DFT results

## ZrSi2 in Cmcm, r2SCAN structure, axes c < a < b
r²SCAN + Boltzmann transport with a constant mean free path results
remark: this method missed its lab check; a component's sign depends on the scattering that is assumed; so anisotropic that a polycrystal's value can lie far from the mean
ordinary R_H (B ∥ a, B → 0, 295 K): -18.3 ×10⁻¹⁰ m³/C
weak-field ordinary Hall coefficient at 295 K with the magnetic field along the b axis: -5.30 ×10⁻¹⁰ m³/C
normal Hall coefficient at 295 K in a weak magnetic field parallel to c (negative for n-type conduction): -20.1 ×10⁻¹⁰ m³/C
low-field ordinary Hall constant at 295 K, averaged over field directions (positive if hole-like): -14.6 ×10⁻¹⁰ m³/C

## B2H6 adsorbed on bare Si(100), with buckled dimers (p(2×2)), coverage 0.85 per nm², intact
RPBE-D3//r²SCAN+rVV10 results
remark: the same calculation in r2SCAN+rVV10 missed its lab check; at best metastable, as a reacted form is lower in r2SCAN+rVV10
adsorption energy (negative if bound): -0.32 eV

## AlCu3 in Pmmn, no. 59, a < c < b
r²SCAN + Boltzmann transport with electron-phonon scattering results
remark: this method missed its lab check
ρ_ph along the a axis at 295 K: 3.47 μΩ cm
ρ_ph along the b axis at 295 K: 5.18 μΩ cm
electrical resistivity due to phonon scattering at 295 K, current along c: 5.16 μΩ cm
295 K lattice-scattering resistivity ρ_ph (harmonic mean over the three principal axes): 4.44 μΩ cm
phonon-limited electron mean free path at 295 K, calculated as ρλ divided by the phonon-limited resistivity: 17.2 nm

## the gas-phase dissociative ionization e⁻ + GeH2Ph → GeH2 + Ph⁺ + 2 e⁻
B2GP-PLYP-D3(BJ)//ωB97X-D3(BJ) results
remark: not checked against measurements
reaction threshold energy from thermochemistry at 0 K: 10.91 eV

## wurtzite GaN with Mg on 16.7% of the cation sites and Si on 16.7% of the cation sites, (0001) film at +2% biaxial strain, one quasi-random Ga32Mg8Si8N48 cell
r²SCAN+rVV10 results
volume/cation: 22.87 Å³
axial ratio: 1.570
average internal parameter u: 0.3832
half the trace of the in-plane stress tensor (tensile positive): 7.7 GPa

## CH3CC adsorbed on the Mo (321) facet
optB88-vdW//rev-vdW-DF2 results
remark: the same calculation in rev-vdW-DF2 missed its lab check
formation energy w.r.t. CH4(g) + H2(g): 1.65 eV

## a free-standing (111) film of 5 cation layers cut from rhombohedral (R3) HfO2, indexed on a 5.1 × 5.1 × 5.1 Å cell, at -1.5% biaxial strain, bare, faces named by its polarization as cut
r²SCAN+rVV10 results
remark: not checked against measurements; the film left that phase as it relaxed, and what it became depends on the search
average bond length in cation layer 1 from the positive polar surface: 2.158 angstrom
average bond length in cation layer 2 from the positive polar surface: 2.149 angstrom
average bond length in cation layer 3 from the positive polar surface: 2.148 angstrom
average bond length in cation layer 4 from the positive polar surface: 2.149 angstrom
average bond length in cation layer 5 from the positive polar surface: 2.158 angstrom

## rutile tin dioxide, copper on the tin site (Cu_{Sn}), lowest-energy structure taken separately for each charge
r2SCAN results
remark: the supercell may bias an open shell's anisotropy; not checked against measurements
minimum eigenvalue of the elastic dipole tensor P(q = -1), electron chemical potential at the VBM (positive for a defect that expands the host): -7.6 eV
middle eigenvalue of the elastic dipole tensor, charge state -1, E_F at the valence band maximum (positive for lattice expansion): -5.3 eV
P_1 in the -1 charge state for E_F = E_v (elastic dipole principal values ordered P_1 ≥ P_2 ≥ P_3, positive for dilatation of the crystal): -4.5 eV